Computed values

Crystal  Symmetry  Case  Functional  Remark  Result
diniobium nitride  P3̄1m  molybdenum diffusion via vacancies, on Nb's site, paired with a vacancy of Nb  optB86b-vdW on r2SCAN geometries  not checked against measurements; a lower path may be missing; activation energies built on it missed their lab check  migration barrier (within the (001) plane) 3.22 eV; top of the highest hop in which the guest moves (above the lowest guest-vacancy pair) 3.22 eV
wurtzite GaN  P63mc  Li on Ga's site, charge +1, spin 3/2, about Cs symmetry, nucleus: Ga with 4 N at 1.93 to 1.95 Å, 1.95 Å from the atom with the most spin  DD-PBE0 on HSE06 geometries  a lower, rearranged state exists; the ground state is unsure; the isotropic part lacks core polarization  isotropic ⁶⁹Ga hyperfine coupling a -30.8 MHz; axial ⁶⁹Ga hyperfine coupling b (A∥ = a + 2b) 0.46 MHz
the gas-phase abstraction SiH2I2 + CH3 → SiHI2 + CH4  -  -  ωB97M-V//ωB97X-D3(BJ)  this method missed its lab check on activation energies  activation enthalpy at 298 K (from separated reactants, doublet path) 18.2 kJ/mol
zinc-blende GaAs  F-43m  Ti on Ga's site, charge +1, no free-carrier scattering, 1e20 defects/cm³  HSE06 (partly with r2SCAN force constants) + T-matrix and Boltzmann transport  the same calculation in r2SCAN missed its lab check on dopants that give free carriers; the defect's scattering is probably a little low; from a small supercell, whose images affect the defect strongly  lattice thermal conductivity at 300 K (with only the defect's force-constant change) 29.2 W/(m K)
polar orthorhombic ZrO₂ (space group 29) with a cation-site Ce fraction of 6.25%  -  (001) film at -3% biaxial strain, one quasi-random Zr30Ce2O64 cell, single domain, axis 1 the long one and 3 along the polarization as counted from fluorite  DFT-LDA  not checked against measurements  elastic constant C44 87 GPa; elastic constant C55 99 GPa; elastic constant C66 147 GPa
amorphous 1:3:2 indium-gallium-zinc oxide  -  Ga atom (bonded to 4 O at 1.84 to 1.93 Å), defect-free, quenched sample 2  r2SCAN meta-GGA  such values missed their lab check; a learned potential made the glass  quadrupole coupling C_Q of ⁷¹Ga 15.8 MHz; field-gradient asymmetry η 0.85
nitrogen incorporated in place of oxygen in an amorphous In-Ga-O network (In-to-Ga ratio of 1 to 2)  -  charge -1, as a nitride ion, with N bonded to Ga at 1.86 Å, Ga at 1.90 Å, Ga at 1.95 Å, Ga at 1.97 Å  r2SCAN meta-GGA  a learned potential made the glass  highest harmonic wavenumber of the defect's atoms, with the host held 778 cm-1; Bader charge of that N -1.67 e
reaction Ru(tmm)(CO)3* → Ru(tmm)(CO)2* + CO* on Ru(0001) precovered with 7.5 NH per nm²  -  1.59 nm² cell, tmm: trimethylenemethane  RPBE//rev-vdW-DF2  the barrier may be too high, as the path starts above the reactants' lowest state; an earlier saddle may be higher; the clean surface's value is doubtful  energy of the transition state less that on the clean surface, both relative to the gas 1.64 eV
chromium–tin neutral-atom pair in isolation  -  lowest electronic state found, head-on collision, by centre-of-mass energy  scalar-relativistic Hartree-Fock  not checked against measurements  distance of closest approach (at 1 eV) 2.208 Å; distance of closest approach (at 3 eV) 2.015 Å; distance of closest approach (at 10 eV) 1.715 Å; distance of closest approach (at 30 eV) 1.430 Å; distance of closest approach (at 100 eV) 1.130 Å; distance of closest approach (at 300 eV) 0.853 Å
In-Zn-O in the amorphous phase (In:Zn at. ratio 1:3)  -  In atom (bonded to 6 O; 4.00 Å from the defect) at an O vacancy (charge 0; the missing O was bonded to 2 In and 2 Zn; nearest metals Zn at 1.6 Å, Zn at 1.8 Å, In at 1.9 Å, In at 2.8 Å and Zn at 2.9 Å)  HSE06 on r2SCAN geometries  such values missed their lab check, which had only other elements; a learned potential made the glass  quadrupole coupling C_Q of ¹¹⁵In 258 MHz
freestanding (001)-oriented monoclinic HfO₂ (P21/c) thin film with a thickness of 6 cation layers  -  2×1 cell, bare, doped with 2 Al for Hf and 1 O vacancy per 53 Å² cell, dopants in the second cation layer  r2SCAN on r2SCAN+rVV10 geometries  not checked against measurements  solution energy (taking up corundum and giving off monoclinic HfO2) 0.951 eV per Al; change on doping in the vacuum-level step (face near the dopants minus far face) -0.10 eV
the Σ19 (116)[1-10] symmetric tilt grain boundary in fcc Ir  -  -  PBEsol + spin-orbit coupling + Landauer transport  the same calculation in r2SCAN missed its lab check; may include another fault beside the boundary; may depend on the cell's size  specific resistance 0.685 fΩ m²; mean electron reflection probability 57.1 %; Landauer conductance per area 0.8335 ×10¹⁵ S/m²
Ru(EtCp)2 adsorbed on amorphous InGaZnO4 with 6.9 OH per nm²  -  coverage 0.86 per nm², intact  r2SCAN+rVV10  not checked against measurements; one small patch, and a learned potential made the glass; the surface is metastable, as it has a lower form  adsorption energy (negative if bound) -1.28 eV
gaseous GeO(OH)  -  name: hydroxooxogermanium  binary-encounter-Bethe (BEB) theory on Hartree-Fock orbitals with an ωB97M-V threshold  not checked against measurements; its ionization threshold is unsure  total electron-impact ionization cross section at 12 eV 0.194 Å²; total electron-impact ionization cross section at 15 eV 0.641 Å²; total electron-impact ionization cross section at 20 eV 1.77 Å²; total electron-impact ionization cross section at 30 eV 3.62 Å²; total electron-impact ionization cross section at 50 eV 5.24 Å²; total electron-impact ionization cross section at 70 eV 5.72 Å²
tetragonal (P42/nmc) ZrO₂:Cd with Cd at a cation-site fraction of 6.25% and compensating V_O at an O-site fraction of 3.12%  -  stress-free, one quasi-random Zr30Cd2O62 cell  HSE06 hybrid DFT  the same calculation in r2SCAN+rVV10 missed its lab check; the tetragonal cell is distorted, and is tetragonal only on average  mean static permittivity (at fixed strain) 39.1; lowest principal static permittivity (at fixed strain) 23.9; middle principal static permittivity (at fixed strain) 35.7; highest principal static permittivity (at fixed strain) 57.7
wurtzite AlN  P63mc  Ge on Al's site next to a vacancy of N, in its lowest form at each charge  r2SCAN meta-GGA  not checked against measurements  relaxation volume (charge +2, Fermi level at the valence band top) 2.4 Å³; relaxation volume (charge +2, Fermi level at the conduction band bottom) 15.9 Å³; slope of the formation energy with tensile biaxial strain in the (001) plane (charge +2, Fermi level at the valence band top) 165 meV/%; slope of the formation energy with tensile strain under uniaxial stress along [100] (charge +2, Fermi level at the valence band top, minimum over orientations) 44 meV/%; slope of the formation energy with tensile strain under uniaxial stress along [100] (charge +2, Fermi level at the valence band top, maximum over orientations) 66 meV/%
amorphous 2:1:2 indium-gallium-zinc oxide  -  O atom (bonded to 1 In, 1 Ga and 2 Zn; 3.39 Å from the defect) at an O vacancy holding two H (charge +2; as one H on metal and a hydroxyl; the missing O was bonded to 2 In, 1 Ga and 1 Zn; nearest metals Zn at 1.9 Å, In at 2.2 Å, Ga at 2.4 Å, In at 2.6 Å and Zn at 3.2 Å)  HSE06 on r2SCAN geometries  such values missed their lab check; a learned potential made the glass  quadrupole coupling C_Q of ¹⁷O 3.38 MHz
amorphous SiO2 with 4.1 OH per nm²  -  reaction O-Si(nPr)(OMe)2* + H2O → O-Si(nPr)(OH)(OMe)* + MeOH (co-reactant's ligand exchange; following O-H* + Si(nPr)(OMe)3 → O-Si(nPr)(OMe)2* + MeOH; the grafted Si is bonded to one O of the surface), 1.45 nm² cell  rev-vdW-DF2//r2SCAN+rVV10  not checked against measurements; one patch of a glass that a learned potential made  adsorption energy before reaction (negative if bound) -0.32 eV; reaction energy (from the separated reactants to the separated products) 0.17 eV; reaction energy (from the separated reactants to the separated products, at the best site found) 0.13 eV; reaction energy (from the separated reactants to the adsorbed products, before desorption) -0.12 eV; desorption energy of the gaseous product 0.29 eV
MgO  Fm-3m  Al migration by the vacancy mechanism, path: the lowest for long-range travel, on Mg's site, paired with a vacancy of Mg, charge -1  r2SCAN meta-GGA  a rival form or path lies close; not checked against measurements  lowest principal value of the saddle's elastic dipole less the ground state's orientation average (positive if it expands the crystal) 1.3 eV; middle principal value of the saddle's elastic dipole less the ground state's orientation average (positive if it expands the crystal) 6.0 eV; highest principal value of the saddle's elastic dipole less the ground state's orientation average (positive if it expands the crystal) 12.4 eV
SiCl₂CH₃/NbSi₂(101̄2) (Si-terminated)  -  -  rev-vdW-DF2  -  net Bader charge on the adsorbate -0.23 e; work function change on adsorption (one adsorbate per 1.53 nm²) -0.20 eV; highest harmonic wavenumber of the adsorbate 3028 cm-1
B4 zinc(II) oxide  -  hydrogen at an interstitial site complexed with a missing zinc atom, in its lowest form at each charge  DD-r2SCAN  not checked against measurements  lowest principal value of the elastic dipole (positive if it expands the crystal) (charge 0) 0.6 eV; middle principal value of the elastic dipole (positive if it expands the crystal) (charge 0) 1.8 eV; highest principal value of the elastic dipole (positive if it expands the crystal) (charge 0) 2.6 eV
gas-phase reaction CuCl(C2Me2) → CuCl + butyne  -  C2Me2: 2-butyne, butyne: 2-butyne  a collision-limit estimate on CCSD(T)//PBE0-D3(BJ)  not checked against measurements  log10 of an upper bound on the high-pressure rate constant in s⁻¹ (200 °C) -3.5; log10 of an upper bound on the high-pressure rate constant in s⁻¹ (300 °C) 0.1; log10 of an upper bound on the high-pressure rate constant in s⁻¹ (400 °C) 2.6
the gas-phase dissociative ionization e⁻ + BMe(NEt2) → B(NEt2)⁺ + CH3 + 2 e⁻  -  -  PBE0-D3(BJ)//ωB97X-D3(BJ)  not checked against measurements  thermochemical threshold energy at 0 K 10.77 eV
[VF₂(H₂O)₄] dissolved in water  -  octahedral, quartet  B3LYP-D4/C-PCM with no outer waters  -  bond length from V to F 2.026 Å; shortest bond length from V to water 2.205 Å; longest bond length from V to water 2.218 Å